First-principles data

Within DFT (r2SCAN), an ordered substitutional alloy with Mn occupying 1/8 of the Ti sites in titanium nitride (TiN) in Fm-3m (neutral Ti7MnN8 cell of symmetry Fm-3m, in tension along [100], other stresses relaxed) is found to have a minimum Mn–N distance at maximum stress among atoms that are neighbors in the unstrained crystal of 2.09 Å, a max. Mn-N interatomic distance at max. stress (zero-strain neighbor list) of 2.59 Å, a minimum Ti–N distance at maximum stress among atoms that are neighbors in the unstrained crystal of 2.05 Å and a max. Ti-N interatomic distance at max. stress (zero-strain neighbor list) of 2.44 Å.